Simulation summary

Mo(110) with one threefold-site O atom per two top-layer Mo atoms (2×1 periodicity), surface Mo atom (bonded to 14 Mo; 3.4 Å below the surface's top heavy atom; one of 16 alike) by r2SCAN ΔSCF on r2SCAN+rVV10 geometries -> Mo 3d5/2 XPS peak position on a Fermi-referenced binding-energy scale calibrated with one measured line 228.01 eV, Mo 3d5/2 CLS relative to the substrate component 0.11 eV, initial-state term of ΔE_B(Mo 3d5/2) relative to the substrate line 0.04 eV, Mo 3d5/2 core-level shift from the substrate line (final-state part only) 0.07 eV